According to r2SCAN, N-doped monoclinic Hf₀.₅Zr₀.₅O₂ (P21/c) with N on 3.12% of anion sites and charge-compensating vacancies on 1.56% of O sites (clamped to the polar phase's (001) plane at 0% biaxial strain, in its own lowest orientation, one quasi-random Hf16Zr16O61N2 cell) (remark: not checked against measurements) has a mean static permittivity (at fixed strain) of 18.9, a static permittivity normal to the film (at fixed strain, with its long axis along the film's normal and its twofold axis in the film's plane) of 16.3, a mean optical permittivity of 4.80, a lowest principal static permittivity (at fixed strain) of 15.9, a middle principal static permittivity (at fixed strain) of 20.1 and a highest principal static permittivity (at fixed strain) of 20.5.
At the r2SCAN level, polar o-ZrO₂ with 3.12% of the cations replaced by Te (stress-free, one quasi-random Zr31TeO64 cell) shows a mean static permittivity (at fixed strain) of 26.4, a static permittivity along the long axis a (at fixed strain) of 23.2, a static permittivity along b (at fixed strain) of 28.6 and a static permittivity along the polar axis c (at fixed strain) of 27.4.